Calculated properties

Formula, Space group, Case, Functional, Electron affinity (EA) [eV]
K(NH3)2NH2, "C2221, orthorhombic", "(100) slab, 2 H termination above 2 H, N, 2 H, 2 N, 2 H and 2 K, from the bulk band edges", r2SCAN+rVV10, 1.49
RhSiTe, P21/c, "(001) surface, ending in Te over Si, from the bulk band edges", r²SCAN, 4.46
AgHgPS4, "Pc, monoclinic", "(001) slab, half a plane of Hg termination above S, from the bulk band edges", HSE06, 3.93
nickel metasilicate, "C2/c, monoclinic", "(110) slab, O termination above Ni and O, from the bulk band edges", HSE06, 3.48